First-principles data

r2SCAN+rVV10 run on methylated amorphous SiO2 (a model of SiOCH), with 2.8 Si-CH3 and 1.4 OH per nm², methoxytrimethylsilane adsorbed, 1.45 nm² cell (remark: not checked against measurements; one patch of a glass that a learned potential made; the slab may have a lower form) finished: molecular adsorption energy (negative if bound) = -0.88 eV
HSE06-D3(BJ)//r2SCAN+rVV10 run on amorphous Al₂O₃ with 7.2 OH/nm², Mo(CO)6 adsorbed on a full inhibitor layer of isopropanol (bound by iPrOH + OH* → C3H7O* + H2O; 3.6 per nm²), less one molecule per cell,, in-plane cell area 1.11 nm² (remark: not checked against measurements; one patch of a glass that a learned potential made; the slab has a lower form) finished: molecular adsorption energy (negative if bound) = -0.69 eV
ωB97M-V//r2SCAN+rVV10 run on hydroxylated m-ZrO₂(1̄11) surface (4.5 bridging OH/nm²), tetrakis(dimethylamido)hafnium adsorbed on a full inhibitor layer of aniline (bound by aniline + OH* → C6H6N* + H2O; 2.3 per nm²), in-plane cell area 1.33 nm² (remark: not checked against measurements; it binds more strongly between the inhibitors) finished: molecular adsorption energy (negative if bound) = -1.08 eV
optB88-vdW//r2SCAN+rVV10 run on bare Cu(111) slab, tetrakis(dimethylamido)hafnium adsorbed on a full inhibitor layer of HCOOH (bound by HCOOH → CHO2* + ½ H2; 6.7 per nm²), less one molecule per cell,, in-plane cell area 1.48 nm² (remark: not checked against measurements; the inhibitors move aside, over an unknown barrier) finished: molecular adsorption energy (negative if bound) = -1.78 eV
optB88-vdW//r2SCAN+rVV10 run on bare Si₀.₅Ge₀.₅(100) slab whose surface dimers are buckled with p(2×2) periodicity, Si2H6 adsorbed, in-plane cell area 1.22 nm² (remark: not checked against measurements; one random arrangement of the alloy) finished: molecular adsorption energy (negative if bound) = -0.61 eV
optB88-vdW//r2SCAN+rVV10 run on bare Mo(110) slab, tricarbonyl(cycloheptatriene)molybdenum adsorbed on a full inhibitor layer of acetylacetone (enol) (bound by Hacac → C5H7O2* + ½ H2; 3.3 per nm²), less one molecule per cell,, in-plane cell area 1.54 nm² (remark: not checked against measurements) finished: molecular adsorption energy (negative if bound) = -1.29 eV
ωB97M-V//r2SCAN+rVV10 run on amorphous Si₃N₄ film surface with NH₂ and NH site densities of 4.3 and 4.3 nm⁻², respectively, tetrakis(dimethylamido)hafnium adsorbed on a full inhibitor layer of butylamine (bound by BuNH2 → C4H11N*; 1.7 per nm²), in-plane cell area 1.16 nm² (remark: not checked against measurements; one patch of a glass that a learned potential made; the reference layer relaxed to a lower form; the slab has a lower form) finished: molecular adsorption energy (negative if bound) = -1.45 eV
ωB97M-V//r2SCAN+rVV10 run on amorphous HfO₂ with 6.7 OH/nm², tetrakis(dimethylamido)hafnium adsorbed on a full inhibitor layer of chlorotrimethylsilane (bound by SiMe3Cl + H* → SiC3H9* + HCl; 2.5 per nm²), less one molecule per cell,, in-plane cell area 1.19 nm² (remark: not checked against measurements; one patch of a glass that a learned potential made) finished: molecular adsorption energy (negative if bound) = -1.19 eV